Simulation summary

transition-state theory on ωB97M-V//r2SCAN+rVV10 predicts that the reaction AsH3 → AsH2* + H* (with the H going to the surface's O, opening one of the surface's Si-O bonds) on methylated amorphous SiO2 with 2.8 Si-CH3/nm² and 1.4 OH/nm² (model of SiOCH) (1.45 nm² slab cell, gas phase at 10 Pa) (remark: r2SCAN+rVV10 missed its lab check on sticking probabilities; a lower path may exist; one patch of a glass that a learned potential made; the product can fall back, so it assumes a further step that takes 1 s; the slab may have a lower form; with estimated vibrations) has a log10 of the net rate per site in s⁻¹, ignoring competing reactions (150 °C) of -29.4, a log10 of the net rate per site in s⁻¹, ignoring competing reactions (250 °C) of -26.3, a log10 of the net rate per site in s⁻¹, ignoring competing reactions (350 °C) of -24.2 and a log10 of the net rate per site in s⁻¹, ignoring competing reactions (450 °C) of -22.7.